Relaxed structures from a DFT study of the reaction Si(OEt)4 → Si(OEt)3* + OEt* (dissociative adsorption) on bare TiN(100)

They can include metastable forms and reference structures, such as a clean host or a free molecule. Learned potentials proposed many of the starting structures, and made any amorphous part.

A slab (C8H20N52O4SiTi52), relaxed in r2SCAN+rVV10 with the first 52 atoms held:
137
Lattice="10.77 0 0 0 10.77 0 0 0 27.5" pbc="T T F"
N 0 0 6
Ti 2.071 0.414 6
N 4.142 0.828 6
Ti 6.213 1.243 6
N 8.285 1.657 6
Ti 10.356 2.071 6
N 1.657 2.485 6
Ti 3.728 2.9 6
N 5.799 3.314 6
Ti 7.87 3.728 6
N 9.941 4.142 6
Ti 1.243 4.557 6
N 3.314 4.971 6
Ti 5.385 5.385 6
N 7.456 5.799 6
Ti 9.527 6.213 6
N 0.828 6.628 6
Ti 2.9 7.042 6
N 4.971 7.456 6
Ti 7.042 7.87 6
N 9.113 8.285 6
Ti 0.414 8.699 6
N 2.485 9.113 6
Ti 4.557 9.527 6
N 6.628 9.941 6
Ti 8.699 10.356 6
Ti 0 0 8.112
N 2.071 0.414 8.112
Ti 4.142 0.828 8.112
N 6.213 1.243 8.112
Ti 8.285 1.657 8.112
N 10.356 2.071 8.112
Ti 1.657 2.485 8.112
N 3.728 2.9 8.112
Ti 5.799 3.314 8.112
N 7.87 3.728 8.112
Ti 9.941 4.142 8.112
N 1.243 4.557 8.112
Ti 3.314 4.971 8.112
N 5.385 5.385 8.112
Ti 7.456 5.799 8.112
N 9.527 6.213 8.112
Ti 0.828 6.628 8.112
N 2.9 7.042 8.112
Ti 4.971 7.456 8.112
N 7.042 7.87 8.112
Ti 9.113 8.285 8.112
N 0.414 8.699 8.112
Ti 2.485 9.113 8.112
N 4.557 9.527 8.112
Ti 6.628 9.941 8.112
N 8.699 10.356 8.112
N -0.001 0.002 10.235
Ti 2.069 0.413 10.212
N 4.145 0.83 10.235
Ti 6.226 1.266 10.235
Ti 10.332 2.084 10.235
N 1.656 2.485 10.235
Ti 3.744 2.903 10.233
Ti 1.227 4.554 10.233
N 3.315 4.971 10.235
Ti 5.41 5.371 10.235
Ti 9.514 6.189 10.233
N 0.825 6.626 10.235
Ti 2.902 7.045 10.213
N 4.972 7.453 10.235
Ti 7.045 7.854 10.232
N 9.114 8.284 10.235
Ti 0.418 8.696 10.212
N 2.486 9.114 10.232
Ti 4.554 9.53 10.212
N 6.627 9.942 10.235
Ti 8.696 10.373 10.232
N 8.282 1.662 10.253
N 5.803 3.316 10.254
Ti 7.87 3.73 10.253
N 9.938 4.14 10.254
N 7.459 5.796 10.253
Ti 4.137 0.803 12.226
Ti 1.685 2.469 12.224
Ti 3.286 4.987 12.224
Ti 0.834 6.654 12.226
Ti 4.945 7.462 12.226
Ti 9.13 8.313 12.223
Ti 2.485 9.113 12.227
Ti 6.611 9.913 12.223
Ti 0.026 10.763 12.226
Ti 8.309 1.533 12.31
Ti 5.674 3.291 12.31
Ti 10.066 4.167 12.311
N 5.363 5.397 12.35
Ti 7.434 5.924 12.31
N 2.072 0.407 12.389
N 6.202 1.222 12.35
N 10.376 2.06 12.35
N 3.712 2.891 12.412
N 7.87 3.728 12.444
N 1.259 4.565 12.412
N 9.539 6.235 12.35
N 2.899 7.05 12.389
N 7.033 7.887 12.412
N 0.422 8.7 12.39
N 4.548 9.527 12.39
N 8.708 10.34 12.411
Si 7.87 3.728 14.162
O 8.206 2.039 14.477
O 6.181 3.393 14.479
O 9.559 4.064 14.478
O 7.535 5.418 14.476
H 6.642 0.782 14.97
H 0.041 2.497 14.973
H 4.927 4.959 14.971
H 9.1 6.67 14.974
H 3.629 2.817 15.057
H 1.343 4.638 15.052
H 6.961 7.972 15.054
H 8.788 10.258 15.055
C 7.545 1.205 15.427
C 10.391 3.403 15.429
C 5.349 4.055 15.429
C 8.195 6.25 15.429
C 8.494 0.124 15.893
C 4.266 3.109 15.895
C 0.706 4.349 15.892
C 7.248 7.334 15.893
H 9.394 0.56 16.33
H 7.217 1.816 16.277
H 4.7 2.206 16.33
H 9.78 3.079 16.28
H 5.96 4.383 16.279
H 0.274 5.253 16.326
H 8.519 5.638 16.28
H 6.343 6.9 16.323
H 1.325 3.863 16.648
H 8.008 10.273 16.648
H 3.648 3.595 16.652
H 7.732 7.95 16.652

A slab (C8H20N52O4SiTi52), relaxed in r2SCAN+rVV10 with the first 52 atoms held:
137
Lattice="10.77 0 0 0 10.77 0 0 0 27.5" pbc="T T F"
N 0 0 6
Ti 2.071 0.414 6
N 4.142 0.828 6
Ti 6.213 1.243 6
N 8.285 1.657 6
Ti 10.356 2.071 6
N 1.657 2.485 6
Ti 3.728 2.9 6
N 5.799 3.314 6
Ti 7.87 3.728 6
N 9.941 4.142 6
Ti 1.243 4.557 6
N 3.314 4.971 6
Ti 5.385 5.385 6
N 7.456 5.799 6
Ti 9.527 6.213 6
N 0.828 6.628 6
Ti 2.9 7.042 6
N 4.971 7.456 6
Ti 7.042 7.87 6
N 9.113 8.285 6
Ti 0.414 8.699 6
N 2.485 9.113 6
Ti 4.557 9.527 6
N 6.628 9.941 6
Ti 8.699 10.356 6
Ti 0 0 8.112
N 2.071 0.414 8.112
Ti 4.142 0.828 8.112
N 6.213 1.243 8.112
Ti 8.285 1.657 8.112
N 10.356 2.071 8.112
Ti 1.657 2.485 8.112
N 3.728 2.9 8.112
Ti 5.799 3.314 8.112
N 7.87 3.728 8.112
Ti 9.941 4.142 8.112
N 1.243 4.557 8.112
Ti 3.314 4.971 8.112
N 5.385 5.385 8.112
Ti 7.456 5.799 8.112
N 9.527 6.213 8.112
Ti 0.828 6.628 8.112
N 2.9 7.042 8.112
Ti 4.971 7.456 8.112
N 7.042 7.87 8.112
Ti 9.113 8.285 8.112
N 0.414 8.699 8.112
Ti 2.485 9.113 8.112
N 4.557 9.527 8.112
Ti 6.628 9.941 8.112
N 8.699 10.356 8.112
N 10.769 0.002 10.236
Ti 2.068 0.412 10.211
N 4.144 0.83 10.235
Ti 6.226 1.266 10.234
Ti 10.332 2.084 10.234
N 1.656 2.485 10.235
Ti 3.744 2.903 10.233
Ti 1.226 4.554 10.232
N 3.315 4.971 10.234
Ti 5.41 5.372 10.235
Ti 9.514 6.189 10.234
N 0.825 6.626 10.235
Ti 2.902 7.045 10.213
N 4.972 7.453 10.235
Ti 7.046 7.854 10.234
N 9.114 8.284 10.236
Ti 0.418 8.695 10.212
N 2.486 9.114 10.232
Ti 4.555 9.53 10.212
N 6.627 9.942 10.234
Ti 8.695 10.373 10.232
N 8.282 1.662 10.251
N 5.803 3.317 10.253
Ti 7.869 3.73 10.254
N 9.937 4.139 10.254
N 7.459 5.796 10.256
Ti 4.136 0.803 12.225
Ti 1.684 2.468 12.223
Ti 3.285 4.986 12.223
Ti 0.834 6.653 12.226
Ti 4.946 7.462 12.226
Ti 9.13 8.314 12.225
Ti 2.485 9.113 12.227
Ti 6.613 9.915 12.222
Ti 0.024 10.763 12.227
N 6.201 1.223 12.346
Ti 8.309 1.539 12.305
N 10.376 2.059 12.348
Ti 5.675 3.294 12.308
Ti 10.064 4.164 12.312
Ti 7.435 5.921 12.314
N 2.071 0.407 12.389
N 3.711 2.891 12.413
N 1.259 4.565 12.41
N 5.364 5.398 12.351
N 9.539 6.234 12.353
N 2.899 7.05 12.389
N 7.033 7.886 12.41
N 0.423 8.699 12.389
N 4.549 9.528 12.39
N 8.708 10.341 12.415
N 7.868 3.725 12.453
Si 7.868 3.715 14.175
O 8.195 2.015 14.491
O 6.174 3.405 14.478
O 9.562 4.034 14.47
O 7.548 5.412 14.496
H 4.9 4.962 14.938
H 9.173 6.603 14.95
H 6.401 1.106 14.975
H 0.058 2.488 14.988
H 1.357 4.633 15.01
H 7.074 7.987 14.968
H 7.864 0.109 15.086
H 3.642 2.795 15.089
C 7.447 1.101 15.292
C 10.409 3.403 15.428
C 5.338 4.078 15.418
C 8.249 6.245 15.419
C 7.36 7.395 15.84
C 4.272 3.129 15.916
C 0.724 4.363 15.858
H 9.809 3.1 16.291
H 5.949 4.44 16.253
H 0.292 5.276 16.272
H 8.541 5.649 16.293
H 6.45 7.029 16.321
H 4.72 2.253 16.389
H 7.89 8.04 16.544
H 1.347 3.897 16.624
H 3.642 3.633 16.652
C 7.567 1.422 16.766
H 7.206 2.433 16.976
H 8.601 1.346 17.106
H 6.963 0.725 17.352

A slab (C8H20N52O4SiTi52), relaxed in r2SCAN+rVV10 with the first 52 atoms held:
137
Lattice="10.77 0 0 0 10.77 0 0 0 27.5" pbc="T T F"
N 0 0 6
Ti 2.071 0.414 6
N 4.142 0.828 6
Ti 6.213 1.243 6
N 8.285 1.657 6
Ti 10.356 2.071 6
N 1.657 2.485 6
Ti 3.728 2.9 6
N 5.799 3.314 6
Ti 7.87 3.728 6
N 9.941 4.142 6
Ti 1.243 4.557 6
N 3.314 4.971 6
Ti 5.385 5.385 6
N 7.456 5.799 6
Ti 9.527 6.213 6
N 0.828 6.628 6
Ti 2.9 7.042 6
N 4.971 7.456 6
Ti 7.042 7.87 6
N 9.113 8.285 6
Ti 0.414 8.699 6
N 2.485 9.113 6
Ti 4.557 9.527 6
N 6.628 9.941 6
Ti 8.699 10.356 6
Ti 0 0 8.112
N 2.071 0.414 8.112
Ti 4.142 0.828 8.112
N 6.213 1.243 8.112
Ti 8.285 1.657 8.112
N 10.356 2.071 8.112
Ti 1.657 2.485 8.112
N 3.728 2.9 8.112
Ti 5.799 3.314 8.112
N 7.87 3.728 8.112
Ti 9.941 4.142 8.112
N 1.243 4.557 8.112
Ti 3.314 4.971 8.112
N 5.385 5.385 8.112
Ti 7.456 5.799 8.112
N 9.527 6.213 8.112
Ti 0.828 6.628 8.112
N 2.9 7.042 8.112
Ti 4.971 7.456 8.112
N 7.042 7.87 8.112
Ti 9.113 8.285 8.112
N 0.414 8.699 8.112
Ti 2.485 9.113 8.112
N 4.557 9.527 8.112
Ti 6.628 9.941 8.112
N 8.699 10.356 8.112
N 0.001 0 10.232
Ti 2.07 0.418 10.213
N 4.141 0.829 10.23
Ti 6.207 1.26 10.235
N 8.282 1.66 10.236
Ti 10.352 2.068 10.211
N 1.658 2.488 10.233
Ti 3.741 2.922 10.229
Ti 7.846 3.743 10.235
N 9.941 4.141 10.236
Ti 1.261 4.563 10.234
Ti 9.511 6.209 10.234
N 0.83 6.629 10.234
Ti 2.924 7.03 10.234
Ti 7.029 7.846 10.235
N 9.11 8.283 10.236
Ti 0.418 8.7 10.213
N 2.488 9.111 10.235
Ti 4.561 9.513 10.236
N 6.629 9.941 10.236
Ti 8.702 10.353 10.211
N 5.797 3.318 10.253
N 3.319 4.974 10.253
Ti 5.387 5.384 10.258
N 7.453 5.796 10.256
N 4.974 7.452 10.253
Ti 0 0.001 12.228
Ti 4.125 0.804 12.225
Ti 8.309 1.653 12.227
Ti 1.649 2.461 12.221
Ti 9.973 4.126 12.224
Ti 0.803 6.642 12.224
Ti 9.12 8.309 12.226
Ti 2.46 9.12 12.225
Ti 6.644 9.972 12.225
N 3.712 2.883 12.327
Ti 5.811 3.185 12.313
Ti 3.197 4.949 12.307
Ti 7.579 5.818 12.312
Ti 4.951 7.58 12.31
N 2.061 0.416 12.389
N 6.224 1.225 12.418
N 10.356 2.063 12.388
N 7.892 3.716 12.351
N 1.229 4.547 12.419
N 9.544 6.222 12.408
N 2.882 7.054 12.351
N 7.055 7.89 12.352
N 0.414 8.707 12.39
N 4.548 9.544 12.413
N 8.707 10.356 12.388
N 5.385 5.383 12.462
Si 5.384 5.389 14.182
O 5.688 3.68 14.439
O 3.69 5.055 14.517
O 7.074 5.711 14.522
O 5.072 7.085 14.485
H 4.478 1.177 14.707
H 8.223 4.043 14.938
H 9.68 6.093 14.927
H 6.648 8.347 14.905
H 2.779 6.848 15.013
H 4.442 9.579 15.018
H 3.332 2.495 15.06
H 1.789 5.38 15.134
C 2.782 5.8 15.327
C 4.215 1.968 15.418
C 7.909 4.977 15.419
C 5.762 7.933 15.402
C 5.377 2.92 15.6
C 9.098 5.826 15.811
H 6.28 2.362 15.877
C 4.829 9.025 15.875
H 6.122 7.337 16.249
H 7.332 4.708 16.312
H 8.774 6.747 16.299
H 3.989 1.477 16.369
H 5.153 3.607 16.425
H 3.985 8.609 16.429
H 9.741 5.274 16.502
H 5.362 9.721 16.528
C 3.128 5.674 16.795
H 4.13 6.069 16.993
H 3.095 4.632 17.117
H 2.42 6.243 17.403

A slab (C8H20N52O4SiTi52), relaxed in r2SCAN+rVV10 with the first 52 atoms held:
137
Lattice="10.77 0 0 0 10.77 0 0 0 27.5" pbc="T T F"
N 0 0 6
Ti 2.071 0.414 6
N 4.142 0.828 6
Ti 6.214 1.243 6
N 8.285 1.657 6
Ti 10.356 2.071 6
N 1.657 2.485 6
Ti 3.728 2.9 6
N 5.799 3.314 6
Ti 7.87 3.728 6
N 9.942 4.142 6
Ti 1.243 4.557 6
N 3.314 4.971 6
Ti 5.385 5.385 6
N 7.456 5.799 6
Ti 9.527 6.214 6
N 0.828 6.628 6
Ti 2.9 7.042 6
N 4.971 7.456 6
Ti 7.042 7.87 6
N 9.113 8.285 6
Ti 0.414 8.699 6
N 2.485 9.113 6
Ti 4.557 9.527 6
N 6.628 9.942 6
Ti 8.699 10.356 6
Ti 0 0 8.112
N 2.071 0.414 8.112
Ti 4.142 0.828 8.112
N 6.214 1.243 8.112
Ti 8.285 1.657 8.112
N 10.356 2.071 8.112
Ti 1.657 2.485 8.112
N 3.728 2.9 8.112
Ti 5.799 3.314 8.112
N 7.87 3.728 8.112
Ti 9.942 4.142 8.112
N 1.243 4.557 8.112
Ti 3.314 4.971 8.112
N 5.385 5.385 8.112
Ti 7.456 5.799 8.112
N 9.527 6.214 8.112
Ti 0.828 6.628 8.112
N 2.9 7.042 8.112
Ti 4.971 7.456 8.112
N 7.042 7.87 8.112
Ti 9.113 8.285 8.112
N 0.414 8.699 8.112
Ti 2.485 9.113 8.112
N 4.557 9.527 8.112
Ti 6.628 9.942 8.112
N 8.699 10.356 8.112
N 0 0.003 10.233
Ti 2.069 0.427 10.226
N 4.144 0.83 10.241
Ti 6.224 1.246 10.239
Ti 10.352 2.089 10.245
Ti 3.714 2.897 10.239
N 5.799 3.312 10.246
Ti 7.884 3.718 10.238
N 9.941 4.144 10.235
Ti 1.236 4.542 10.24
N 3.312 4.966 10.243
Ti 5.386 5.381 10.224
N 7.457 5.797 10.239
Ti 9.53 6.199 10.227
N 0.83 6.624 10.235
Ti 2.903 7.036 10.222
N 4.971 7.454 10.238
Ti 7.041 7.873 10.223
N 9.114 8.286 10.237
Ti 0.415 8.698 10.221
N 2.486 9.115 10.239
Ti 4.557 9.527 10.224
N 6.629 9.943 10.238
Ti 8.696 10.373 10.229
N 8.287 1.661 10.253
N 1.653 2.485 10.252
Ti 4.147 0.826 12.232
Ti 5.799 3.314 12.239
Ti 3.315 4.969 12.237
Ti 7.444 5.8 12.228
Ti 0.837 6.642 12.223
Ti 4.969 7.455 12.235
Ti 9.115 8.28 12.223
Ti 2.49 9.109 12.23
Ti 6.626 9.935 12.23
Ti 0.01 10.745 12.217
Ti 8.29 1.656 12.298
Ti 1.653 2.472 12.296
Ti 9.928 4.174 12.284
N 2.075 0.399 12.372
N 6.212 1.238 12.406
N 10.354 2.08 12.361
N 3.729 2.895 12.413
N 7.855 3.735 12.378
N 1.25 4.567 12.381
N 5.383 5.386 12.395
N 9.525 6.226 12.378
N 2.902 7.041 12.394
N 7.042 7.871 12.399
N 0.417 8.698 12.399
N 4.558 9.524 12.397
N 8.703 10.346 12.377
O 1.054 2.051 14.63
O 9.981 4.038 14.558
O 8.972 1.594 14.679
H 0.408 5.702 14.69
H 8.805 6.441 14.834
H 8.757 10.332 14.822
H 6.509 0.676 14.88
H 2.603 0.781 14.95
Si 10.299 2.5 15.052
H 3.438 3.134 15.102
C 10.461 5.171 15.324
C 8.565 0.436 15.45
C 2.068 1.54 15.528
C 9.307 6.056 15.723
C 7.098 0.533 15.79
C 2.988 2.65 15.971
H 0.237 4.803 16.198
H 9.185 0.37 16.348
H 8.582 5.513 16.331
H 9.682 6.905 16.3
H 6.772 10.38 16.276
H 1.582 1.059 16.379
H 6.893 1.369 16.463
H 3.79 2.24 16.591
H 2.445 3.394 16.558
O 10.408 2.492 16.691
H 8.409 2.956 17.03
C 9.367 2.928 17.562
H 9.593 3.952 17.881
H 9.003 1.007 18.484
C 9.284 2.022 18.77
H 10.248 1.982 19.279
H 8.537 2.397 19.471

A slab (C8H20N52O4SiTi52), relaxed in r2SCAN+rVV10 with the first 52 atoms held:
137
Lattice="10.77 0 0 0 10.77 0 0 0 27.5" pbc="T T F"
N 0 0 6
Ti 2.071 0.414 6
N 4.142 0.828 6
Ti 6.213 1.243 6
N 8.285 1.657 6
Ti 10.356 2.071 6
N 1.657 2.485 6
Ti 3.728 2.9 6
N 5.799 3.314 6
Ti 7.87 3.728 6
N 9.941 4.142 6
Ti 1.243 4.557 6
N 3.314 4.971 6
Ti 5.385 5.385 6
N 7.456 5.799 6
Ti 9.527 6.213 6
N 0.828 6.628 6
Ti 2.9 7.042 6
N 4.971 7.456 6
Ti 7.042 7.87 6
N 9.113 8.285 6
Ti 0.414 8.699 6
N 2.485 9.113 6
Ti 4.557 9.527 6
N 6.628 9.941 6
Ti 8.699 10.356 6
Ti 0 0 8.112
N 2.071 0.414 8.112
Ti 4.142 0.828 8.112
N 6.213 1.243 8.112
Ti 8.285 1.657 8.112
N 10.356 2.071 8.112
Ti 1.657 2.485 8.112
N 3.728 2.9 8.112
Ti 5.799 3.314 8.112
N 7.87 3.728 8.112
Ti 9.941 4.142 8.112
N 1.243 4.557 8.112
Ti 3.314 4.971 8.112
N 5.385 5.385 8.112
Ti 7.456 5.799 8.112
N 9.527 6.213 8.112
Ti 0.828 6.628 8.112
N 2.9 7.042 8.112
Ti 4.971 7.456 8.112
N 7.042 7.87 8.112
Ti 9.113 8.285 8.112
N 0.414 8.699 8.112
Ti 2.485 9.113 8.112
N 4.557 9.527 8.112
Ti 6.628 9.941 8.112
N 8.699 10.356 8.112
N 0 -0.001 10.232
Ti 2.068 0.418 10.21
N 4.141 0.829 10.235
Ti 6.21 1.26 10.233
N 8.283 1.66 10.235
Ti 10.353 2.069 10.211
N 1.659 2.488 10.236
Ti 3.741 2.924 10.234
Ti 7.846 3.742 10.234
N 9.941 4.142 10.236
Ti 1.259 4.563 10.235
Ti 9.513 6.211 10.237
N 0.83 6.629 10.231
Ti 2.922 7.028 10.231
Ti 7.031 7.845 10.233
N 9.111 8.283 10.236
Ti 0.417 8.698 10.215
N 2.487 9.111 10.232
Ti 4.561 9.51 10.234
N 6.629 9.94 10.235
Ti 8.702 10.353 10.213
N 5.796 3.318 10.254
N 3.317 4.973 10.254
Ti 5.383 5.385 10.257
N 7.453 5.797 10.254
N 4.974 7.452 10.255
Ti 0 0 12.227
Ti 4.126 0.799 12.223
Ti 8.31 1.651 12.226
Ti 1.652 2.46 12.226
Ti 9.97 4.125 12.224
Ti 0.803 6.644 12.228
Ti 9.12 8.31 12.227
Ti 2.461 9.122 12.22
Ti 6.643 9.969 12.224
Ti 5.819 3.188 12.311
N 7.89 3.716 12.349
Ti 3.185 4.955 12.313
Ti 7.581 5.822 12.311
N 2.884 7.057 12.329
Ti 4.948 7.58 12.312
N 2.063 0.414 12.388
N 6.223 1.226 12.411
N 10.356 2.062 12.388
N 3.716 2.878 12.351
N 1.225 4.544 12.412
N 9.544 6.222 12.415
N 7.053 7.89 12.351
N 0.416 8.709 12.39
N 4.548 9.544 12.416
N 8.707 10.356 12.39
N 5.381 5.384 12.453
Si 5.39 5.379 14.169
O 5.733 3.688 14.484
O 3.695 5.059 14.476
O 7.076 5.716 14.49
O 5.049 7.069 14.496
H 1.1 5.899 14.718
H 8.344 4.147 14.931
H 2.191 7.307 14.86
H 6.604 8.354 14.948
H 6.219 1.099 15.015
H 4.131 2.484 14.99
H 9.565 6.356 15.035
H 4.428 9.594 15.111
C 5.06 2.864 15.434
C 7.921 5.035 15.418
C 1.836 6.402 15.354
C 5.726 7.908 15.431
C 2.987 5.465 15.644
C 5.974 1.74 15.865
C 9.002 5.979 15.89
C 4.769 8.964 15.936
H 2.616 4.558 16.137
H 6.904 2.136 16.277
H 4.779 3.47 16.304
H 7.321 4.68 16.264
H 3.684 5.954 16.336
H 1.334 6.675 16.285
H 6.096 7.299 16.263
H 8.574 6.83 16.424
H 3.897 8.503 16.405
H 5.484 1.136 16.63
H 9.691 5.459 16.56
H 5.266 9.595 16.675

A slab (C8H20N52O4SiTi52), relaxed in r2SCAN+rVV10 with the first 52 atoms held:
137
Lattice="10.77 0 0 0 10.77 0 0 0 27.5" pbc="T T F"
N 0 0 6
Ti 2.071 0.414 6
N 4.142 0.828 6
Ti 6.213 1.243 6
N 8.285 1.657 6
Ti 10.356 2.071 6
N 1.657 2.485 6
Ti 3.728 2.9 6
N 5.799 3.314 6
Ti 7.87 3.728 6
N 9.941 4.142 6
Ti 1.243 4.557 6
N 3.314 4.971 6
Ti 5.385 5.385 6
N 7.456 5.799 6
Ti 9.527 6.213 6
N 0.828 6.628 6
Ti 2.9 7.042 6
N 4.971 7.456 6
Ti 7.042 7.87 6
N 9.113 8.285 6
Ti 0.414 8.699 6
N 2.485 9.113 6
Ti 4.557 9.527 6
N 6.628 9.941 6
Ti 8.699 10.356 6
Ti 0 0 8.112
N 2.071 0.414 8.112
Ti 4.142 0.828 8.112
N 6.213 1.243 8.112
Ti 8.285 1.657 8.112
N 10.356 2.071 8.112
Ti 1.657 2.485 8.112
N 3.728 2.9 8.112
Ti 5.799 3.314 8.112
N 7.87 3.728 8.112
Ti 9.941 4.142 8.112
N 1.243 4.557 8.112
Ti 3.314 4.971 8.112
N 5.385 5.385 8.112
Ti 7.456 5.799 8.112
N 9.527 6.213 8.112
Ti 0.828 6.628 8.112
N 2.9 7.042 8.112
Ti 4.971 7.456 8.112
N 7.042 7.87 8.112
Ti 9.113 8.285 8.112
N 0.414 8.699 8.112
Ti 2.485 9.113 8.112
N 4.557 9.527 8.112
Ti 6.628 9.941 8.112
N 8.699 10.356 8.112
N 0 0 10.233
Ti 2.068 0.415 10.215
N 4.141 0.829 10.237
Ti 6.212 1.261 10.235
N 8.284 1.659 10.23
Ti 10.352 2.067 10.214
N 1.66 2.487 10.236
Ti 3.741 2.923 10.233
Ti 7.846 3.739 10.228
N 9.942 4.142 10.233
Ti 1.262 4.56 10.233
Ti 9.509 6.211 10.234
N 0.828 6.628 10.234
Ti 2.924 7.031 10.231
Ti 7.029 7.847 10.233
N 9.11 8.283 10.235
Ti 0.419 8.702 10.216
N 2.487 9.111 10.23
Ti 4.558 9.509 10.235
N 6.629 9.941 10.237
Ti 8.702 10.353 10.215
N 5.796 3.318 10.253
N 3.318 4.974 10.256
Ti 5.385 5.385 10.262
N 7.452 5.796 10.253
N 4.974 7.452 10.253
Ti 0 0 12.228
Ti 4.127 0.8 12.226
Ti 8.31 1.658 12.226
Ti 1.652 2.462 12.225
Ti 9.972 4.129 12.22
Ti 0.796 6.64 12.223
Ti 9.117 8.306 12.226
Ti 2.461 9.113 12.228
Ti 6.644 9.971 12.227
Ti 5.815 3.185 12.313
N 7.892 3.718 12.326
Ti 3.194 4.967 12.31
Ti 7.575 5.802 12.304
N 2.878 7.051 12.331
Ti 4.956 7.586 12.312
N 2.063 0.415 12.392
N 6.221 1.225 12.413
N 10.358 2.065 12.39
N 3.714 2.883 12.352
N 1.229 4.549 12.412
N 9.54 6.219 12.419
N 7.056 7.888 12.35
N 0.412 8.705 12.391
N 4.551 9.547 12.409
N 8.707 10.355 12.392
N 5.385 5.387 12.472
Si 5.393 5.388 14.19
O 5.764 3.682 14.428
O 5.02 7.091 14.444
O 3.723 5.068 14.584
O 7.078 5.706 14.555
H 7.701 1.689 14.695
H 3.239 9.194 14.684
H 3.272 3.074 14.913
H 2.377 7.638 14.868
H 8.394 3.311 14.981
H 1.174 4.467 14.977
H 8.695 6.818 15.057
H 7.166 7.709 15.076
C 7.638 6.758 15.338
C 3.084 8.325 15.333
C 7.73 2.545 15.38
C 3.229 4.036 15.439
C 6.335 3.097 15.591
C 4.402 7.632 15.607
H 5.662 2.296 15.923
C 1.815 4.377 15.856
H 5.108 8.339 16.062
H 8.128 2.181 16.331
H 3.871 3.955 16.323
H 4.23 6.824 16.328
H 2.66 8.689 16.272
H 6.367 3.848 16.388
H 1.791 5.323 16.401
H 1.413 3.593 16.503
C 7.508 6.462 16.817
H 8.013 5.528 17.071
H 6.457 6.375 17.109
H 7.952 7.267 17.407

A slab (C8H20N52O4SiTi52), relaxed in r2SCAN+rVV10 with the first 52 atoms held:
137
Lattice="10.77 0 0 0 10.77 0 0 0 27.5" pbc="T T F"
N 0 0 6
Ti 2.071 0.414 6
N 4.142 0.828 6
Ti 6.213 1.243 6
N 8.285 1.657 6
Ti 10.356 2.071 6
N 1.657 2.485 6
Ti 3.728 2.9 6
N 5.799 3.314 6
Ti 7.87 3.728 6
N 9.941 4.142 6
Ti 1.243 4.557 6
N 3.314 4.971 6
Ti 5.385 5.385 6
N 7.456 5.799 6
Ti 9.527 6.213 6
N 0.828 6.628 6
Ti 2.9 7.042 6
N 4.971 7.456 6
Ti 7.042 7.87 6
N 9.113 8.285 6
Ti 0.414 8.699 6
N 2.485 9.113 6
Ti 4.557 9.527 6
N 6.628 9.941 6
Ti 8.699 10.356 6
Ti 0 0 8.112
N 2.071 0.414 8.112
Ti 4.142 0.828 8.112
N 6.213 1.243 8.112
Ti 8.285 1.657 8.112
N 10.356 2.071 8.112
Ti 1.657 2.485 8.112
N 3.728 2.9 8.112
Ti 5.799 3.314 8.112
N 7.87 3.728 8.112
Ti 9.941 4.142 8.112
N 1.243 4.557 8.112
Ti 3.314 4.971 8.112
N 5.385 5.385 8.112
Ti 7.456 5.799 8.112
N 9.527 6.213 8.112
Ti 0.828 6.628 8.112
N 2.9 7.042 8.112
Ti 4.971 7.456 8.112
N 7.042 7.87 8.112
Ti 9.113 8.285 8.112
N 0.414 8.699 8.112
Ti 2.485 9.113 8.112
N 4.557 9.527 8.112
Ti 6.628 9.941 8.112
N 8.699 10.356 8.112
N 0.001 0 10.233
Ti 2.069 0.417 10.212
N 4.142 0.827 10.234
Ti 6.207 1.265 10.233
N 8.283 1.659 10.234
Ti 10.352 2.07 10.213
N 1.661 2.487 10.237
Ti 3.741 2.925 10.227
Ti 7.845 3.73 10.226
N 9.943 4.143 10.235
Ti 1.266 4.563 10.242
Ti 5.376 5.386 10.241
N 7.452 5.796 10.243
Ti 9.524 6.212 10.227
N 0.832 6.628 10.234
Ti 2.922 7.027 10.231
Ti 7.028 7.856 10.226
N 9.111 8.284 10.236
Ti 0.419 8.697 10.219
N 2.487 9.109 10.232
Ti 4.562 9.501 10.231
N 6.628 9.944 10.235
Ti 8.702 10.355 10.214
N 5.794 3.324 10.26
N 3.317 4.973 10.258
N 4.975 7.446 10.256
Ti 4.128 0.803 12.22
Ti 8.306 1.658 12.226
Ti 1.652 2.46 12.225
Ti 9.965 4.13 12.224
Ti 7.553 5.814 12.233
Ti 0.805 6.641 12.235
Ti 9.121 8.305 12.226
Ti 2.466 9.116 12.22
Ti 6.642 9.965 12.224
Ti 0.001 10.769 12.228
N 3.708 2.88 12.334
Ti 5.81 3.207 12.342
Ti 3.199 4.958 12.328
N 2.88 7.051 12.327
Ti 4.955 7.558 12.335
N 2.065 0.412 12.387
N 6.218 1.229 12.4
N 10.356 2.063 12.387
N 7.892 3.725 12.353
N 1.23 4.545 12.399
N 9.528 6.216 12.406
N 7.063 7.886 12.359
N 0.414 8.706 12.391
N 4.553 9.542 12.395
N 8.706 10.357 12.387
N 5.438 5.403 12.657
O 5.627 3.587 14.362
Si 5.213 5.355 14.407
O 4.978 7.172 14.385
O 3.562 5.035 14.598
H 1.771 7.086 14.742
H 0.886 5.534 14.76
H 3.656 9.517 14.771
H 6.554 1.112 14.926
H 4.28 2.181 15.013
H 8.312 4.225 14.964
H 7.588 6.658 14.972
H 6.04 8.792 15.06
C 1.537 6.198 15.335
C 5.176 2.706 15.38
C 5.21 8.148 15.39
C 2.806 5.476 15.732
C 3.983 8.993 15.672
C 6.255 1.723 15.78
C 8.444 4.87 15.836
H 9.453 5.29 15.815
O 6.092 5.484 15.824
C 7.419 5.987 15.834
H 3.159 8.387 16.05
H 7.132 2.25 16.158
H 4.876 3.3 16.249
H 0.996 6.516 16.23
H 2.566 4.59 16.33
H 3.437 6.126 16.347
H 5.529 7.643 16.305
H 4.223 9.747 16.427
H 5.884 1.061 16.567
H 8.339 4.26 16.735
H 7.537 6.608 16.729
